We ran RPBE//rev-vdW-DF2 on the dissociation of adsorbed MoOI3 into adsorbed MoOI2 and I on Mo(321) (remark: a pose with a barely broken bond is lower; the barrier may be too low, as DFT didn't follow the whole path) and found that its activation energy from the adsorbed reactant is 0.03 eV.
When *AlF2I → *AlFI + *F on the Al/Co-terminated CoAl(110) facet is calculated with rev-vdW-DF2 (remark: this method missed its lab check; a pose with a barely broken bond is lower), the activation energy from the adsorbed reactant is 0.62 eV.
When the reaction CH3O* → HCHO* + H* on Si-terminated ZrSi2(021) (axes c < a < b) is calculated with RPBE//rev-vdW-DF2, the activation energy from the adsorbed reactant is 1.81 eV.
We ran r2SCAN+rVV10//rev-vdW-DF2 on SiCl3CH3(ads) → CH3(ads) + SiCl3(ads) on mixed-terminated (Ni/Si) NiSi(111) (remark: the same calculation in rev-vdW-DF2 missed its lab check; only an estimate, as no saddle converged) and found that its activation energy from the adsorbed reactant is 1.13 eV and its transition-state energy relative to the gas-phase reactant is 0.66 eV.
We ran RPBE//rev-vdW-DF2 on the reaction CpH* → (Cp)* + H* on Si-terminated TiSi(210) (axes b < c < a) (remark: the saddle is mainly another motion than the bond's breaking; the reactant is unbound in this method, so this means little) and found that its activation energy from the adsorbed reactant is 0.17 eV.
We ran RPBE//rev-vdW-DF2 on the conversion of the adsorbed aluminum complex Al(acac)(CH3)2 to Al(CH3)2* and acac* on Al3Sc(111) terminated by a plane of aluminum and scandium atoms (acac: acetylacetonate) (remark: an earlier saddle may be higher; the reactant is unbound in this method, so this means little) and found that its activation energy from the adsorbed reactant is 0.36 eV.
We ran RPBE//rev-vdW-DF2 on the dissociation of adsorbed CH3C(O)O into adsorbed CH2C(O)O and H on Rh(111) and found that its activation energy from the adsorbed reactant is 1.43 eV.
We ran rev-vdW-DF2 on the reaction RuH2(PF3)* → RuH(PF3)* + H* on Ru(0001) (remark: this method missed its lab check; the barrier may be too low, as DFT didn't follow the whole path) and found that its activation energy from the adsorbed reactant is 0.09 eV.
We ran rev-vdW-DF2 on the reaction CH3* → CH2* + H* on Al/Ni-terminated NiAl(110) precovered with 5.3 CH3 per nm² (slab area 0.94 × 10⁻¹⁴ cm² per cell) (remark: this method missed its lab check on clean surfaces' barriers) and found that its activation energy from the adsorbed reactant is 0.88 eV, its reverse barrier height, Eb,rev, from products at infinite separation on the surface is 0.61 eV and its ΔEa,app (covered − clean), with gas-phase reference states is -0.07 eV.
We ran r2SCAN+rVV10//rev-vdW-DF2 on CH3CH(ads) → CH2CH(ads) + H(ads) on Al-terminated γ-TiAl(110) (remark: the same calculation in rev-vdW-DF2 missed its lab check; the slab's lower magnetic state isn't used) and found that its activation energy from the adsorbed reactant is 1.16 eV.
We ran r2SCAN+rVV10//rev-vdW-DF2 on the reaction Al(CH3CH(CH2)CH3)(dmap)* → Al(CH3CH(CH2)CH3)* + dmap* on Al-terminated θ-CuAl2(001) (dmap: 1-dimethylamino-2-propoxide) (remark: the same calculation in rev-vdW-DF2 missed its lab check; DFT didn't follow the whole path) and found that its activation energy from the adsorbed reactant is 1.21 eV.
We ran RPBE//rev-vdW-DF2 on the transfer of one hydrogen atom from adsorbed MoO(NH3)Cl3 to the Mo/N-terminated β-Mo2N(001) surface to leave adsorbed MoO(NH2)Cl3 and found that its activation energy from the adsorbed reactant is 1.44 eV.
We ran r2SCAN+rVV10//rev-vdW-DF2 on the reaction OH* → H* + O* on Si-terminated tetragonal WSi2(112) (remark: the same calculation in rev-vdW-DF2 missed its lab check; the surface itself rearranges) and found that its activation energy from the adsorbed reactant is 1.56 eV.
When the reaction Ir(acac)(CO)2* → Ir(CO)2* + acac* on Ir(111) precovered with 7.4 Si per nm² (1.61 nm² cell, acac: acetylacetonate) is calculated with rev-vdW-DF2 (remark: this method missed its lab check on clean surfaces' barriers), the activation energy from the adsorbed reactant is 0.58 eV, the transition-state energy relative to the gas-phase reactant is -1.47 eV and the ΔEa,app (covered − clean), with gas-phase reference states is 0.36 eV.
When the dissociation of adsorbed SiH3SiHSiH3 into adsorbed SiH3SiH and SiH3 on the Si-terminated NbSi2(10-12) surface is calculated with rev-vdW-DF2 (remark: this method missed its lab check), the activation energy from the adsorbed reactant is 0.22 eV.
We ran rev-vdW-DF2 on the reaction BCl* → B* + Cl* on Co(0001) (remark: this method missed its lab check) and found that its activation energy from the adsorbed reactant is 0.96 eV.
When the reaction SiH2Br2* → SiHBr2* + H* on Si/Ti-terminated C54-TiSi2(131) (axes a < b < c) is calculated with rev-vdW-DF2 (remark: this method missed its lab check; an adsorbate has partly split; the barrier may be too low, as DFT didn't follow the whole path; it probably has a faster way to split), the activation energy from the adsorbed reactant is 0.35 eV.
When scission of surface-bound CHCO into surface-bound CH and CO on Ni(111) is calculated with r2SCAN+rVV10//rev-vdW-DF2 (remark: the same calculation in rev-vdW-DF2 missed its lab check), the activation energy from the adsorbed reactant is 0.49 eV.
When cleavage of hydrogen from surface-bound CH3CHCH2, with CH3CHCH and H both staying adsorbed, on CoSi2(111) terminated by silicon is calculated with optB88-vdW//rev-vdW-DF2 (remark: the same calculation in rev-vdW-DF2 missed its lab check; the saddle has no imaginary mode on a rigid slab), the activation energy from the adsorbed reactant is 0.65 eV and the transition-state energy relative to the gas-phase reactant is 0.12 eV.
When the reaction SiHF* → SiF* + H* on Si-terminated TaSi2(10-12) is calculated with rev-vdW-DF2 (remark: this method missed its lab check; the surface itself rearranges), the activation energy from the adsorbed reactant is 0.12 eV.
When the reaction Ta(NH2)Cl5* → Ta(HCl)(NH)Cl4* on N-terminated ε-TaN(10-11) is calculated with r2SCAN+rVV10//rev-vdW-DF2 (remark: the same calculation in rev-vdW-DF2 missed its lab check; the barrier may be too low, as DFT didn't follow the whole path), the activation energy from the adsorbed reactant is 2.00 eV.
When *AlClF → *AlCl + *F on the Al/Ir-terminated IrAl(110) facet is calculated with RPBE//rev-vdW-DF2, the activation energy from the adsorbed reactant is 1.06 eV.
We ran optB88-vdW//rev-vdW-DF2 on cleavage of hydrogen from surface-bound AlHI2, with AlI2 and H both staying adsorbed, on Al3Ta(110) terminated by aluminum (remark: the same calculation in rev-vdW-DF2 missed its lab check; the top lies below the separated reactants or products) and found that its activation energy from the adsorbed reactant is 0.56 eV and its transition-state energy relative to the gas-phase reactant is -1.92 eV.
We ran r2SCAN+rVV10//rev-vdW-DF2 on the reaction SiClF3* → SiF3* + Cl* on Si-terminated hexagonal MoSi2(10-11) (remark: the same calculation in rev-vdW-DF2 missed its lab check) and found that its activation energy from the adsorbed reactant is 0.80 eV and its transition-state energy relative to the gas-phase reactant is 0.49 eV.
When *CH2OH → *CHOH + *H on the Si/Ti-terminated Ti5Si3(0001) facet is calculated with rev-vdW-DF2 (remark: this method missed its lab check; the program warned about an electronic state; the barrier may be too low, as DFT didn't follow the whole path), the activation energy from the adsorbed reactant is 1.01 eV.
When the reaction Ir(cod)* → Ir* + cod* on Si-terminated IrSi(011) (axes b < a < c) (cod: 1,5-cyclooctadiene) is calculated with r2SCAN+rVV10//rev-vdW-DF2 (remark: the same calculation in rev-vdW-DF2 missed its lab check; only an estimate, as no saddle converged), the activation energy from the adsorbed reactant is 2.96 eV.
We ran rev-vdW-DF2 on the dissociation of adsorbed CH2CHCHN(CH2)CH2 into adsorbed CH2NCH2 and CH2CHCH on the Si-terminated NiSi2(111) surface (remark: this method missed its lab check) and found that its activation energy from the adsorbed reactant is 1.41 eV.
When CH2NCH2* -> CH2NCH* + H* on δ-Ni2Si(100) with Ni termination, in the b < a < c setting is calculated with rev-vdW-DF2 (remark: this method missed its lab check), the activation energy from the adsorbed reactant is 0.84 eV.
We ran RPBE//rev-vdW-DF2 on the reaction cyclo[CH2CH2CH2CH2CH]* → cyclo[CH2CH2CH2CHCH]* + H* on Al-terminated Al3Ti(110) and found that its activation energy from the adsorbed reactant is 1.23 eV.
When the reaction CH3N(C)CH3* → CH3N(C)CH2* + H* on W(110) is calculated with optB88-vdW//rev-vdW-DF2 (remark: the same calculation in rev-vdW-DF2 missed its lab check), the activation energy from the adsorbed reactant is 0.77 eV.